DFT results

Crystal, Space group, Case, Theory, Remark, E_surf [J/m2]
Hg3STe2, I-4m2, "(100) surface, 8.9 Å film", r2SCAN meta-GGA, -, 0.13
AlNi2V(110), No. 225, slab thickness = 8.1 Å, mBEEF, doubtful: it includes the strain energy of another functional's geometry, 2.16
CuInSn2(110), No. 123, slab thickness = 4.5 Å, r2SCAN meta-GGA, -, 0.44
V2MoO6, P42/mnm, "(001) surface, 12.3 Å film", HSEsol, doubtful: it includes the strain energy of another functional's geometry, -0.03
Ru2Rh, P-3m1, "(10-11) surface, 9.2 Å film", HSE06 hybrid DFT, doubtful: it includes the strain energy of another functional's geometry, 3.10
Al2AsBP2(100), No. 119, slab thickness = 7.3 Å, optB86b-vdW, doubtful: it includes the strain energy of another functional's geometry, 0.95
AlGaN4Sc2(010), No. 12, slab thickness = 7.7 Å, HSE06 hybrid DFT, -, 2.68
MgCd4Te5, R3m, "(11-20) surface, 6.9 Å film", r2SCAN meta-GGA, -, 0.31
AgAuMg2(110), No. 225, slab thickness = 11.5 Å, HSE06 hybrid DFT, doubtful: it includes the strain energy of another functional's geometry, 0.90
Cu2MoPt3(101), No. 123, slab thickness = 5.3 Å, HSE06 hybrid DFT, doubtful: it includes the strain energy of another functional's geometry, 1.95
NSnY2(11-20), No. 166, slab thickness = 3.5 Å, r2SCAN meta-GGA, -, 0.90
BiHSrZn(11-20), No. 156, slab thickness = 11.2 Å, HSE06 hybrid DFT, -, 0.52
BaPPd(11-20), No. 187, slab thickness = 4.2 Å, r2SCAN+SOC, doubtful: it includes the strain energy of another functional's geometry, 0.84
Br3CsPd(010), No. 12, slab thickness = 21.4 Å, HSE06 hybrid DFT, -, 0.04
Au2InLu2(100), No. 127, slab thickness = 7.7 Å, PET-OMat-S (machine-learned potential), -, 1.18
InZr5(100), No. 65, slab thickness = 8.8 Å, N12, doubtful: it includes the strain energy of another functional's geometry, 1.74